spinel MnV2O4: calculated and measured properties

Net moment: calculated: MS2 0.429 μB/atom; HSEsol 0.429 μB/atom; r²SCAN+rVV10 0.429 μB/atom; optB86b-vdW+U 0.143 μB/atom; GGA-PBEsol 0.149 μB/atom; revTPSS 0.143 μB/atom; r²SCAN0 0.429 μB/atom; DFT-LDA 0.153 μB/atom; B3LYP 0.429 μB/atom; PBE0 0.429 μB/atom; r²SCAN 0.143 μB/atom; HSE 0.429 μB/atom; revPBE 0.143 μB/atom; GGA-PBE 0.143 μB/atom | lab: 0.3 μB (saturation moment per atom, spinel, 4.2 K); 0.293 μB (saturation moment per atom, spinel, 4 K)